DFT results

| Formula | Symmetry | System | Theory | Remark | Result |
|---|---|---|---|---|---|
| Ta2RuCo5 | Cmmm | Zr-for-Ta substitution, 1 in 8 | OFR2 | - | electronic density of states near the Fermi level (within about 0.4 eV) 1.079 states/eV per atom |
| TaMo3Si2Ge6 | Pm | W substituting for Mo (next to 5 Ge and 4 Si), 1 in 6 | r2SCAN | - | electronic density of states near the Fermi level (within about 0.4 eV) 0.210 states/eV per atom |
| MgPd2Zn | P4/mmm | - | LDA (VWN) | - | electronic density of states near the Fermi level (within about 0.4 eV) 0.229 states/eV per atom |
| Ba2CaAu | R3m | Rb substituting for Ba (12-fold site), 7.14% Rb | PBEsol | - | electronic density of states near the Fermi level (within about 0.4 eV) 1.057 states/eV per atom |
| YbNi4As2 | P4_2/mnm | - | PBEsol | - | electronic density of states near the Fermi level (within about 0.4 eV) 1.969 states/eV per atom |
| MgCr6P4 | P-6m2 | neutral P-site vacancy (9-fold site), 33-atom cell | PBEsol | - | electronic density of states near the Fermi level (within about 0.4 eV) 0.999 states/eV per atom; electron spin polarization in an energy window around E_F 5.10 %; net spin magnetization integrated over the cell 2.058 μB; largest on-site spin moment 0.582 μB |
| La3Ru2Zn9 | C2/m | neutral La self-interstitial, 28-atom cell | r2SCAN+rVV10 | - | electronic density of states near the Fermi level (within about 0.4 eV) 0.611 states/eV per atom |
| Ag3Br5 | C2/m | - | TM | - | electronic density of states near the Fermi level (within about 0.4 eV) 0.434 states/eV per atom |
| Ta2WMoS8 | P3m1 | Se-for-S substitution (site 6 of 8), 1 in 32 | r2SCAN+D3(BJ) | - | electronic density of states near the Fermi level (within about 0.4 eV) 0.317 states/eV per atom |
| MgIn8 | I4/mmm | Sn-for-Mg substitution, 1 in 4 | PBEsol | - | electronic density of states near the Fermi level (within about 0.4 eV) 0.458 states/eV per atom |
| hexagonal ZrO | - | Sc-for-Zr substitution (6-fold site), 5.56% Sc | PBEsol | - | electronic density of states near the Fermi level (within about 0.4 eV) 0.099 states/eV per atom |
| NiCuTe | F-43m | neutral Ni self-interstitial, 24-atom cell | r2SCAN | - | electronic density of states near the Fermi level (within about 0.4 eV) 0.521 states/eV per atom |
| Mg3ZnGa4 | P-1 | neutral antisite Mg on the Ga sublattice, 32-atom cell | HSE12s | - | electronic density of states near the Fermi level (within about 0.4 eV) 0.305 states/eV per atom |
| ScAuAl | P-62c | - | HSE06 | - | electronic density of states near the Fermi level (within about 0.4 eV) 0.333 states/eV per atom |
| CaCu2Zn3 | P6/mmm | - | HSE06 | - | electronic density of states near the Fermi level (within about 0.4 eV) 0.364 states/eV per atom |
| W7Mo | Im-3m | - | HSE12 | - | electronic density of states near the Fermi level (within about 0.4 eV) 0.292 states/eV per atom |
| Sc2Zr2BiAs | I4mm | Sn-for-Bi substitution, 1 in 5 | PBEsol | - | electronic density of states near the Fermi level (within about 0.4 eV) 0.842 states/eV per atom |
| La7Ni16 | Fmm2 | Pd-for-Ni substitution (6-fold site), 1 in 32 | r2SCAN | - | electronic density of states near the Fermi level (within about 0.4 eV) 0.620 states/eV per atom |
| Sr2Pd4InGa | C2/c | - | LDA | - | electronic density of states near the Fermi level (within about 0.4 eV) 0.369 states/eV per atom |
| WPd12 | Im-3 | - | r2SCAN | - | electronic density of states near the Fermi level (within about 0.4 eV) 1.073 states/eV per atom |
| TiIrCo4 | F-43m | Nb-for-Ti substitution, 25% Nb | r2SCAN | doubtful | electronic density of states near the Fermi level (within about 0.4 eV) 0.965 states/eV per atom; electron spin polarization in an energy window around E_F -49.49 %; net spin magnetization integrated over the cell 28.56 μB; largest on-site spin moment 1.934 μB |
| Sc4TeSe3 | Pm-3m | - | PBEsol | - | electronic density of states near the Fermi level (within about 0.4 eV) 0.647 states/eV per atom |
| B1 ScS | - | B-for-S substitution, 6.25% B | OFR2 | - | electronic density of states near the Fermi level (within about 0.4 eV) 0.521 states/eV per atom |
| Ta5Cr | Cmmm | neutral Cr-site vacancy, 24-atom cell | r2SCAN | - | electronic density of states near the Fermi level (within about 0.4 eV) 1.099 states/eV per atom |